First-principles data

According to GGA-PBEsol, MnAu$_{2}$Ga (Fm$\bar{3}$m) (on the lattice of MnRh2Ga) has a bulk modulus of 315 GPa.